Simulation summary

- RuO₂ (Pa-3), Be_{Ru} center, 1 of 8 replaced: vdW-DF-cx DOS within ~0.4 eV of EF 0.544 states/eV per atom